Relaxed structures from a DFT study of a neutral Te atom on Si's site in H-covered Si(001)-2×1, strained by +3.0% in its plane

They can include metastable forms and reference structures, such as a clean host or a free molecule. Learned potentials proposed many of the starting structures, and made any amorphous part.

A slab (H48Si223Te), relaxed in r2SCAN+rVV10 with the first 64 atoms held:
272
Lattice="15.836 0 0 0 15.836 0 0 0 32.5" pbc="T T F"
H 1.154 1.98 6
H 2.805 1.98 6
H 5.113 1.98 6
H 6.764 1.98 6
H 9.072 1.98 6
H 10.723 1.98 6
H 13.031 1.98 6
H 14.682 1.98 6
H 1.154 5.939 6
H 2.805 5.939 6
H 5.113 5.939 6
H 6.764 5.939 6
H 9.072 5.939 6
H 10.723 5.939 6
H 13.031 5.939 6
H 14.682 5.939 6
H 1.154 9.898 6
H 2.805 9.898 6
H 5.113 9.898 6
H 6.764 9.898 6
H 9.072 9.898 6
H 10.723 9.898 6
H 13.031 9.898 6
H 14.682 9.898 6
H 1.154 13.857 6
H 2.805 13.857 6
H 5.113 13.857 6
H 6.764 13.857 6
H 9.072 13.857 6
H 10.723 13.857 6
H 13.031 13.857 6
H 14.682 13.857 6
Si 0 1.98 6.942
Si 3.959 1.98 6.942
Si 7.918 1.98 6.942
Si 11.877 1.98 6.942
Si 0 5.939 6.942
Si 3.959 5.939 6.942
Si 7.918 5.939 6.942
Si 11.877 5.939 6.942
Si 0 9.898 6.942
Si 3.959 9.898 6.942
Si 7.918 9.898 6.942
Si 11.877 9.898 6.942
Si 0 13.857 6.942
Si 3.959 13.857 6.942
Si 7.918 13.857 6.942
Si 11.877 13.857 6.942
Si 0 0 8.273
Si 3.959 0 8.273
Si 7.918 0 8.273
Si 11.877 0 8.273
Si 0 3.959 8.273
Si 3.959 3.959 8.273
Si 7.918 3.959 8.273
Si 11.877 3.959 8.273
Si 0 7.918 8.273
Si 3.959 7.918 8.273
Si 7.918 7.918 8.273
Si 11.877 7.918 8.273
Si 0 11.877 8.273
Si 3.959 11.877 8.273
Si 7.918 11.877 8.273
Si 11.877 11.877 8.273
Si 5.939 0 9.606
Si 9.896 0 9.598
Si 1.979 3.958 9.597
Si 5.939 3.958 9.605
Si 9.897 3.958 9.599
Si 13.857 3.958 9.604
Si 1.979 7.919 9.597
Si 5.939 7.919 9.606
Si 9.897 7.919 9.598
Si 13.857 7.919 9.604
Si 1.979 11.879 9.594
Si 5.939 11.877 9.606
Si 9.896 11.877 9.599
Si 13.858 11.88 9.601
Si 1.979 15.833 9.594
Si 13.858 15.834 9.601
Si 1.976 1.975 10.915
Si 5.938 1.98 10.937
Si 9.898 1.979 10.924
Si 13.862 1.975 10.927
Si 1.978 5.938 10.92
Si 5.937 5.939 10.934
Si 9.899 5.938 10.92
Si 13.857 5.939 10.933
Si 1.976 9.901 10.915
Si 5.938 9.898 10.937
Si 9.898 9.898 10.924
Si 13.862 9.903 10.927
Si 1.979 13.856 10.921
Si 5.939 13.857 10.935
Si 9.896 13.856 10.923
Si 13.856 13.857 10.934
Si 3.944 1.968 12.248
Si 11.878 1.965 12.246
Si 3.944 9.91 12.248
Si 11.878 9.911 12.246
Si 0.008 1.977 12.253
Si 7.926 1.979 12.262
Si 0.007 5.938 12.257
Si 3.951 5.939 12.255
Si 7.926 5.938 12.253
Si 11.869 5.938 12.255
Si 0.008 9.9 12.254
Si 7.926 9.898 12.262
Si 0.007 13.856 12.254
Si 3.951 13.857 12.255
Si 7.925 13.856 12.258
Si 11.868 13.857 12.255
Si 0.01 -0.001 13.58
Si 7.928 -0.001 13.585
Si 11.882 3.95 13.563
Si 0.011 3.955 13.579
Si 3.931 3.952 13.566
Si 7.93 3.963 13.582
Si 0.011 7.921 13.579
Si 3.931 7.926 13.566
Si 7.93 7.913 13.582
Si 11.883 7.928 13.562
Si 0.01 11.878 13.58
Si 3.943 11.881 13.581
Si 7.927 11.877 13.585
Si 11.868 11.881 13.58
Si 3.944 15.833 13.581
Si 11.869 15.832 13.58
Si 5.92 3.926 14.857
Si 9.92 3.927 14.903
Si 1.975 3.957 14.935
Si 13.86 3.954 14.883
Si 1.975 7.92 14.935
Si 13.86 7.922 14.883
Si 5.92 7.951 14.856
Si 9.92 7.95 14.903
Si 1.977 11.879 14.933
Si 5.935 11.883 14.883
Si 9.898 11.883 14.932
Si 13.857 11.879 14.883
Si 1.977 15.834 14.933
Si 5.935 15.829 14.883
Si 9.899 15.831 14.931
Si 13.857 15.833 14.883
Si 5.645 5.939 16.051
Si 10.206 5.938 16.107
Si 5.925 1.969 16.201
Si 13.861 1.976 16.196
Si 13.891 5.938 16.188
Si 5.927 9.907 16.201
Si 13.861 9.901 16.196
Si 5.932 13.856 16.202
Si 13.858 13.856 16.199
Si 1.972 1.977 16.268
Si 9.905 1.971 16.271
Si 1.948 5.939 16.268
Si 1.972 9.9 16.269
Si 9.906 9.906 16.271
Si 1.976 13.856 16.27
Si 9.9 13.857 16.271
Si 7.877 1.924 17.535
Te 7.864 5.938 17.524
Si 7.878 9.953 17.536
Si 3.984 1.974 17.561
Si 11.922 1.974 17.558
Si 15.795 1.978 17.561
Si 3.912 5.939 17.592
Si 12.008 5.938 17.584
Si 15.797 5.939 17.562
Si 3.985 9.903 17.561
Si 11.923 9.903 17.558
Si 15.796 9.899 17.561
Si 3.99 13.857 17.56
Si 7.878 13.857 17.555
Si 11.918 13.857 17.558
Si 15.796 13.857 17.561
Si 15.782 0 18.889
Si 3.989 3.95 18.891
Si 11.951 3.95 18.887
Si 15.78 3.957 18.885
Si 3.989 7.927 18.891
Si 11.951 7.927 18.887
Si 15.78 7.92 18.886
Si 4 11.88 18.89
Si 7.862 11.898 18.897
Si 11.933 11.88 18.887
Si 15.782 11.877 18.888
Si 4.001 15.833 18.89
Si 7.862 15.817 18.898
Si 11.933 15.833 18.888
Si 7.858 3.738 19.036
Si 7.859 8.137 19.037
Si 1.973 -0.002 20.103
Si 1.963 3.954 20.104
Si 9.931 3.954 20.111
Si 1.963 7.923 20.104
Si 9.933 7.922 20.112
Si 1.972 11.878 20.102
Si 9.901 11.88 20.094
Si 9.901 15.833 20.093
Si 13.857 -0.001 20.323
Si 13.866 3.954 20.326
Si 13.866 7.923 20.327
Si 5.926 11.881 20.321
Si 13.856 11.878 20.322
Si 5.927 15.833 20.321
Si 5.891 3.95 20.352
Si 5.891 7.927 20.351
Si 1.972 1.976 21.387
Si 9.905 1.967 21.388
Si 1.97 5.939 21.379
Si 9.888 5.938 21.384
Si 1.972 9.901 21.388
Si 9.905 9.909 21.389
Si 1.972 13.856 21.387
Si 9.896 13.856 21.382
Si 5.923 1.965 21.711
Si 13.859 1.976 21.698
Si 5.931 5.939 21.708
Si 13.856 5.939 21.69
Si 5.923 9.913 21.71
Si 13.859 9.901 21.698
Si 5.928 13.857 21.698
Si 13.853 13.856 21.694
Si 0.131 1.978 22.88
Si 3.809 1.972 22.887
Si 8.05 1.979 22.868
Si 11.751 1.975 22.882
Si 0.128 5.939 22.875
Si 3.811 5.939 22.874
Si 8.047 5.939 22.877
Si 11.74 5.938 22.866
Si 0.131 9.9 22.881
Si 3.808 9.905 22.887
Si 8.05 9.898 22.868
Si 11.751 9.903 22.882
Si 0.126 13.857 22.878
Si 3.815 13.857 22.881
Si 8.047 13.857 22.871
Si 11.74 13.857 22.874
Si 8.685 0 24.046
Si 8.686 3.957 24.045
Si 11.104 3.959 24.044
Si 8.686 7.92 24.045
Si 11.104 7.918 24.044
Si 8.685 11.878 24.046
Si 0.764 3.96 24.051
Si 3.181 3.958 24.053
Si 0.763 7.917 24.051
Si 3.181 7.92 24.053
Si 0.759 11.88 24.057
Si 3.175 11.882 24.062
Si 11.103 11.88 24.052
Si 0.758 15.833 24.056
Si 3.176 15.831 24.061
Si 11.104 15.834 24.052
H 8.185 0.005 25.454
H 0.271 3.962 25.461
H 3.678 3.966 25.461
H 8.189 3.959 25.454
H 11.596 3.971 25.454
H 0.27 7.915 25.461
H 3.678 7.911 25.461
H 8.189 7.918 25.454
H 11.597 7.906 25.454
H 0.261 11.88 25.465
H 3.672 11.882 25.47
H 8.186 11.872 25.454
H 11.593 11.885 25.463
H 0.26 15.833 25.464
H 3.672 15.83 25.47
H 11.594 15.829 25.463

A slab (H48Si223Te), relaxed in r2SCAN+rVV10 with the first 64 atoms held:
272
Lattice="15.836 0 0 0 15.836 0 0 0 32.5" pbc="T T F"
H 1.154 1.98 6
H 2.805 1.98 6
H 5.113 1.98 6
H 6.764 1.98 6
H 9.072 1.98 6
H 10.723 1.98 6
H 13.031 1.98 6
H 14.682 1.98 6
H 1.154 5.939 6
H 2.805 5.939 6
H 5.113 5.939 6
H 6.764 5.939 6
H 9.072 5.939 6
H 10.723 5.939 6
H 13.031 5.939 6
H 14.682 5.939 6
H 1.154 9.898 6
H 2.805 9.898 6
H 5.113 9.898 6
H 6.764 9.898 6
H 9.072 9.898 6
H 10.723 9.898 6
H 13.031 9.898 6
H 14.682 9.898 6
H 1.154 13.857 6
H 2.805 13.857 6
H 5.113 13.857 6
H 6.764 13.857 6
H 9.072 13.857 6
H 10.723 13.857 6
H 13.031 13.857 6
H 14.682 13.857 6
Si 0 1.98 6.942
Si 3.959 1.98 6.942
Si 7.918 1.98 6.942
Si 11.877 1.98 6.942
Si 0 5.939 6.942
Si 3.959 5.939 6.942
Si 7.918 5.939 6.942
Si 11.877 5.939 6.942
Si 0 9.898 6.942
Si 3.959 9.898 6.942
Si 7.918 9.898 6.942
Si 11.877 9.898 6.942
Si 0 13.857 6.942
Si 3.959 13.857 6.942
Si 7.918 13.857 6.942
Si 11.877 13.857 6.942
Si 0 0 8.273
Si 3.959 0 8.273
Si 7.918 0 8.273
Si 11.877 0 8.273
Si 0 3.959 8.273
Si 3.959 3.959 8.273
Si 7.918 3.959 8.273
Si 11.877 3.959 8.273
Si 0 7.918 8.273
Si 3.959 7.918 8.273
Si 7.918 7.918 8.273
Si 11.877 7.918 8.273
Si 0 11.877 8.273
Si 3.959 11.877 8.273
Si 7.918 11.877 8.273
Si 11.877 11.877 8.273
Si 1.979 0 9.597
Si 5.938 0 9.603
Si 9.899 0 9.597
Si 13.857 0 9.604
Si 5.936 3.947 9.597
Si 9.9 3.947 9.591
Si 1.978 3.957 9.595
Si 13.858 3.957 9.602
Si 1.979 7.918 9.599
Si 5.94 7.918 9.598
Si 9.896 7.918 9.592
Si 13.857 7.918 9.606
Si 1.978 11.879 9.595
Si 5.936 11.89 9.598
Si 9.9 11.889 9.591
Si 13.858 11.878 9.603
Si 1.978 1.979 10.921
Si 5.935 1.976 10.94
Si 9.903 1.976 10.928
Si 13.86 1.979 10.934
Si 1.968 5.936 10.919
Si 5.9 5.932 10.916
Si 9.934 5.932 10.906
Si 13.867 5.936 10.933
Si 1.969 9.901 10.919
Si 5.9 9.905 10.916
Si 9.934 9.904 10.905
Si 13.867 9.899 10.934
Si 1.977 13.857 10.922
Si 5.934 13.86 10.94
Si 9.903 13.86 10.928
Si 13.859 13.857 10.934
Si 7.922 5.713 12.112
Si 7.921 10.123 12.112
Si 0.008 1.979 12.254
Si 3.947 1.977 12.254
Si 7.927 1.958 12.25
Si 11.877 1.977 12.255
Si 0.008 5.937 12.258
Si 3.931 5.931 12.255
Si 11.888 5.932 12.257
Si 0.008 9.898 12.258
Si 3.931 9.905 12.255
Si 11.889 9.904 12.257
Si 0.009 13.856 12.254
Si 3.946 13.86 12.255
Si 7.927 13.877 12.25
Si 11.876 13.859 12.255
Si 0.012 0 13.581
Si 3.947 0 13.585
Si 7.93 0 13.591
Si 11.872 0 13.585
Si 7.93 3.901 13.611
Si 0.011 3.957 13.582
Si 3.941 3.953 13.584
Si 11.876 3.954 13.585
Si 0.014 7.918 13.583
Si 3.866 7.918 13.557
Te 7.936 7.918 13.623
Si 11.951 7.918 13.562
Si 0.012 11.878 13.582
Si 3.942 11.883 13.584
Si 7.931 11.935 13.611
Si 11.877 11.883 13.585
Si 1.979 0 14.933
Si 5.935 0 14.886
Si 9.905 0 14.934
Si 13.86 0 14.886
Si 5.93 3.948 14.887
Si 9.908 3.949 14.937
Si 1.975 3.956 14.936
Si 13.864 3.955 14.888
Si 1.951 7.918 14.942
Si 13.89 7.918 14.894
Si 1.975 11.881 14.935
Si 5.931 11.887 14.887
Si 9.91 11.887 14.936
Si 13.864 11.88 14.889
Si 5.655 7.919 15.041
Si 10.213 7.916 15.114
Si 5.938 1.972 16.204
Si 13.86 1.976 16.202
Si 5.924 5.905 16.229
Si 13.863 5.934 16.202
Si 5.924 9.932 16.23
Si 13.863 9.901 16.202
Si 5.937 13.863 16.205
Si 13.86 13.859 16.202
Si 1.98 1.977 16.27
Si 9.904 1.972 16.274
Si 1.978 5.934 16.27
Si 9.923 5.902 16.306
Si 1.978 9.902 16.27
Si 9.923 9.933 16.306
Si 1.979 13.859 16.27
Si 9.903 13.864 16.273
Si 3.994 1.975 17.565
Si 7.884 1.979 17.56
Si 11.922 1.974 17.566
Si 15.801 1.978 17.565
Si 3.983 5.929 17.581
Si 7.884 5.942 17.566
Si 11.936 5.927 17.584
Si 15.801 5.934 17.566
Si 3.984 9.907 17.581
Si 7.884 9.895 17.565
Si 11.937 9.908 17.585
Si 15.801 9.902 17.566
Si 3.993 13.861 17.565
Si 7.884 13.857 17.56
Si 11.921 13.861 17.566
Si 15.801 13.858 17.565
Si 4.011 0 18.891
Si 7.87 0 18.887
Si 11.931 0 18.892
Si 15.788 0 18.893
Si 4.004 3.946 18.898
Si 11.943 3.943 18.901
Si 7.872 3.957 18.883
Si 15.788 3.955 18.893
Si 4.012 7.918 18.89
Si 7.871 7.918 18.891
Si 11.932 7.918 18.891
Si 15.788 7.918 18.888
Si 4.004 11.891 18.898
Si 7.872 11.879 18.883
Si 11.942 11.892 18.901
Si 15.788 11.881 18.893
Si 1.981 -0.001 20.109
Si 9.9 0 20.103
Si 1.977 3.953 20.114
Si 9.903 3.958 20.102
Si 1.981 7.918 20.106
Si 9.903 7.918 20.104
Si 1.977 11.882 20.114
Si 9.902 11.878 20.102
Si 5.942 0 20.323
Si 13.86 0 20.33
Si 5.942 3.958 20.322
Si 13.867 3.951 20.337
Si 5.94 7.918 20.324
Si 13.861 7.918 20.328
Si 5.942 11.878 20.322
Si 13.866 11.884 20.337
Si 1.98 1.975 21.396
Si 9.9 1.979 21.386
Si 1.982 5.937 21.389
Si 9.9 5.937 21.383
Si 1.982 9.898 21.389
Si 9.9 9.899 21.383
Si 1.98 13.859 21.396
Si 9.899 13.857 21.385
Si 5.943 1.979 21.694
Si 13.863 1.976 21.708
Si 5.942 5.937 21.693
Si 13.861 5.937 21.7
Si 5.942 9.899 21.693
Si 13.861 9.899 21.7
Si 5.943 13.857 21.694
Si 13.863 13.861 21.708
Si 0.138 1.975 22.893
Si 3.832 1.979 22.88
Si 8.054 1.979 22.877
Si 11.745 1.979 22.88
Si 0.138 5.938 22.883
Si 3.83 5.938 22.877
Si 8.055 5.938 22.875
Si 11.746 5.938 22.877
Si 0.138 9.897 22.883
Si 3.83 9.898 22.878
Si 8.054 9.898 22.875
Si 11.745 9.898 22.877
Si 0.138 13.86 22.893
Si 3.832 13.857 22.88
Si 8.054 13.857 22.877
Si 11.745 13.857 22.88
Si 8.69 7.918 24.049
Si 0.782 -0.001 24.07
Si 3.201 0 24.059
Si 8.688 0 24.054
Si 11.106 0 24.055
Si 0.777 3.96 24.059
Si 3.196 3.959 24.055
Si 8.689 3.959 24.052
Si 11.108 3.959 24.053
Si 0.777 7.918 24.057
Si 3.196 7.918 24.053
Si 11.108 7.918 24.051
Si 0.776 11.876 24.059
Si 3.196 11.877 24.055
Si 8.689 11.877 24.052
Si 11.108 11.877 24.053
H 0.293 -0.001 25.481
H 3.704 0 25.466
H 8.191 0 25.463
H 11.603 0 25.464
H 0.285 3.964 25.47
H 3.693 3.962 25.463
H 8.192 3.961 25.461
H 11.602 3.961 25.463
H 0.284 7.918 25.468
H 3.693 7.918 25.462
H 8.193 7.918 25.458
H 11.602 7.918 25.461
H 0.285 11.872 25.47
H 3.693 11.874 25.463
H 8.192 11.875 25.461
H 11.602 11.875 25.463

A slab (H47Si223Te, net moment 0.9 μB), relaxed in r2SCAN+rVV10 with the first 64 atoms held:
271
Lattice="15.836 0 0 0 15.836 0 0 0 32.5" pbc="T T F"
H 1.154 1.98 6
H 2.805 1.98 6
H 5.113 1.98 6
H 6.764 1.98 6
H 9.072 1.98 6
H 10.723 1.98 6
H 13.031 1.98 6
H 14.682 1.98 6
H 1.154 5.939 6
H 2.805 5.939 6
H 5.113 5.939 6
H 6.764 5.939 6
H 9.072 5.939 6
H 10.723 5.939 6
H 13.031 5.939 6
H 14.682 5.939 6
H 1.154 9.898 6
H 2.805 9.898 6
H 5.113 9.898 6
H 6.764 9.898 6
H 9.072 9.898 6
H 10.723 9.898 6
H 13.031 9.898 6
H 14.682 9.898 6
H 1.154 13.857 6
H 2.805 13.857 6
H 5.113 13.857 6
H 6.764 13.857 6
H 9.072 13.857 6
H 10.723 13.857 6
H 13.031 13.857 6
H 14.682 13.857 6
Si 0 1.98 6.942
Si 3.959 1.98 6.942
Si 7.918 1.98 6.942
Si 11.877 1.98 6.942
Si 0 5.939 6.942
Si 3.959 5.939 6.942
Si 7.918 5.939 6.942
Si 11.877 5.939 6.942
Si 0 9.898 6.942
Si 3.959 9.898 6.942
Si 7.918 9.898 6.942
Si 11.877 9.898 6.942
Si 0 13.857 6.942
Si 3.959 13.857 6.942
Si 7.918 13.857 6.942
Si 11.877 13.857 6.942
Si 0 0 8.273
Si 3.959 0 8.273
Si 7.918 0 8.273
Si 11.877 0 8.273
Si 0 3.959 8.273
Si 3.959 3.959 8.273
Si 7.918 3.959 8.273
Si 11.877 3.959 8.273
Si 0 7.918 8.273
Si 3.959 7.918 8.273
Si 7.918 7.918 8.273
Si 11.877 7.918 8.273
Si 0 11.877 8.273
Si 3.959 11.877 8.273
Si 7.918 11.877 8.273
Si 11.877 11.877 8.273
Si 1.98 0 9.597
Si 5.939 0 9.604
Si 9.897 0 9.597
Si 13.857 0 9.604
Si 1.98 3.959 9.597
Si 5.939 3.959 9.604
Si 9.897 3.959 9.597
Si 13.857 3.959 9.604
Si 1.98 7.918 9.597
Si 5.939 7.918 9.604
Si 9.897 7.918 9.597
Si 13.856 7.918 9.604
Si 1.98 11.877 9.597
Si 5.939 11.877 9.604
Si 9.897 11.877 9.597
Si 13.856 11.877 9.604
Si 1.98 1.98 10.921
Si 5.939 1.98 10.934
Si 9.898 1.98 10.922
Si 13.857 1.98 10.934
Si 1.98 5.939 10.921
Si 5.938 5.939 10.934
Si 9.897 5.939 10.922
Si 13.857 5.939 10.934
Si 1.98 9.897 10.921
Si 5.938 9.897 10.934
Si 9.898 9.897 10.922
Si 13.857 9.897 10.934
Si 1.98 13.856 10.921
Si 5.938 13.856 10.934
Si 9.897 13.856 10.922
Si 13.857 13.857 10.934
Si 0.008 1.979 12.255
Si 3.951 1.98 12.255
Si 7.926 1.979 12.256
Si 11.87 1.98 12.256
Si 0.008 5.939 12.255
Si 3.951 5.939 12.255
Si 7.926 5.938 12.256
Si 11.869 5.939 12.256
Si 0.008 9.897 12.255
Si 3.951 9.898 12.255
Si 7.926 9.897 12.256
Si 11.869 9.898 12.256
Si 0.008 13.856 12.255
Si 3.951 13.857 12.255
Si 7.925 13.856 12.256
Si 11.869 13.857 12.256
Si 0.012 0 13.582
Si 3.948 0 13.583
Si 7.929 0 13.583
Si 11.867 0 13.583
Si 0.011 3.959 13.582
Si 3.948 3.959 13.583
Si 7.928 3.959 13.583
Si 11.867 3.959 13.583
Si 0.011 7.918 13.583
Si 3.948 7.918 13.583
Si 7.929 7.918 13.583
Si 11.866 7.918 13.583
Si 0.011 11.876 13.582
Si 3.948 11.877 13.583
Si 7.928 11.877 13.583
Si 11.867 11.877 13.583
Si 1.98 0 14.933
Si 5.938 0 14.885
Si 9.898 0 14.933
Si 13.858 0 14.884
Si 1.979 3.959 14.933
Si 5.938 3.959 14.885
Si 9.898 3.959 14.933
Si 13.857 3.959 14.884
Si 1.979 7.918 14.934
Si 5.938 7.918 14.885
Si 9.898 7.918 14.933
Si 13.857 7.918 14.885
Si 1.979 11.877 14.933
Si 5.938 11.877 14.885
Si 9.898 11.877 14.933
Si 13.857 11.877 14.884
Si 5.937 1.98 16.202
Si 13.858 1.979 16.2
Si 5.937 5.938 16.201
Si 13.858 5.938 16.201
Si 5.936 9.898 16.201
Si 13.858 9.898 16.201
Si 5.938 13.857 16.202
Si 13.858 13.857 16.2
Si 1.979 1.98 16.271
Si 9.898 1.979 16.272
Si 1.979 5.939 16.271
Si 9.898 5.938 16.271
Si 1.979 9.898 16.271
Si 9.898 9.898 16.271
Si 1.979 13.856 16.271
Si 9.898 13.857 16.272
Si 3.996 1.978 17.56
Si 7.88 1.977 17.559
Si 11.917 1.976 17.558
Si 15.799 1.979 17.561
Si 3.996 5.938 17.56
Si 7.88 5.936 17.557
Si 11.916 5.936 17.559
Si 15.799 5.938 17.561
Si 3.995 9.898 17.56
Si 7.879 9.9 17.557
Si 11.915 9.9 17.559
Si 15.798 9.898 17.561
Si 3.996 13.858 17.56
Si 7.88 13.859 17.559
Si 11.917 13.86 17.558
Si 15.799 13.857 17.561
Si 4.006 0 18.887
Si 7.866 0 18.888
Si 11.93 0 18.887
Si 15.786 0 18.888
Si 4.005 3.959 18.887
Si 7.867 3.958 18.884
Si 11.935 3.955 18.883
Si 15.788 3.958 18.887
Si 4.003 7.918 18.885
Si 7.864 7.918 18.878
Si 11.933 7.918 18.88
Si 15.787 7.918 18.887
Si 4.004 11.878 18.887
Si 7.866 11.878 18.884
Si 11.934 11.881 18.883
Si 15.787 11.877 18.887
Si 1.978 0 20.101
Si 9.9 0 20.095
Si 9.9 3.943 20.089
Si 1.978 3.956 20.103
Si 1.978 7.918 20.104
Si 9.898 7.918 20.08
Si 1.978 11.88 20.102
Si 9.9 11.893 20.088
Si 5.935 0 20.316
Si 13.857 0 20.319
Si 5.94 3.948 20.314
Si 13.859 3.951 20.318
Si 5.936 7.918 20.31
Si 13.855 7.918 20.317
Si 5.94 11.888 20.314
Si 13.858 11.884 20.318
Si 9.918 5.936 21.339
Si 9.918 9.9 21.339
Si 1.978 1.978 21.382
Si 9.9 1.973 21.375
Si 1.976 5.937 21.379
Si 1.975 9.899 21.379
Si 1.978 13.858 21.382
Si 9.9 13.863 21.375
Si 5.932 1.974 21.691
Si 13.86 1.976 21.692
Si 5.905 5.938 21.674
Si 13.868 5.936 21.68
Si 5.905 9.898 21.673
Si 13.868 9.9 21.68
Si 5.932 13.861 21.691
Si 13.859 13.86 21.692
Si 8.054 5.809 22.771
Si 11.741 5.896 22.847
Si 11.74 9.941 22.847
Si 8.054 10.027 22.77
Si 0.134 1.977 22.875
Si 3.822 1.977 22.875
Si 8.05 1.955 22.857
Si 11.744 1.968 22.866
Si 0.135 5.936 22.878
Si 3.812 5.935 22.883
Si 0.135 9.901 22.878
Si 3.812 9.901 22.883
Si 0.134 13.859 22.875
Si 3.822 13.859 22.875
Si 8.049 13.881 22.857
Si 11.744 13.868 22.866
Si 8.692 0 24.044
Si 11.105 0 24.044
Si 8.693 3.912 24.039
Si 11.103 3.936 24.043
Si 0.765 7.918 24.048
Si 11.222 7.918 23.985
Si 8.692 11.924 24.039
Si 11.103 11.9 24.043
Si 0.769 0 24.051
Si 3.187 0 24.051
Si 0.767 3.955 24.05
Si 3.185 3.952 24.052
Si 3.184 7.918 24.051
Si 0.767 11.881 24.05
Si 3.185 11.884 24.052
Te 8.583 7.918 24.296
H 8.185 0 25.45
H 8.157 3.981 25.432
H 11.624 7.918 25.422
H 8.157 11.854 25.432
H 0.275 0 25.461
H 3.684 0 25.46
H 11.605 0 25.453
H 0.273 3.958 25.46
H 3.681 3.957 25.462
H 11.601 3.967 25.451
H 0.273 7.918 25.459
H 3.679 7.918 25.461
H 0.273 11.877 25.46
H 3.681 11.878 25.462
H 11.601 11.869 25.451
